crystal & symmetry & case & method & remark & shortest Nb–N bond length at peak stress among bonds present in the unstrained crystal [angstrom] & max. Nb-N interatomic distance at max. stress (zero-strain neighbor list) [angstrom] \\
\hline
NbN (niobium(III) nitride) & Fm-3m, cubic & sheared along [-1-12] on (111), cell otherwise free to relax & DFT (r2SCAN) & in r2SCAN the structure is unstable, or nearly so, even before it's strained & 2.16 & 2.50 \\